GGA-PBEsol gives a neutral Si-site vacancy in GeSiO4 in P21, #4 (24-atom cell, from the pure elements) a formation enthalpy of 15.09 eV.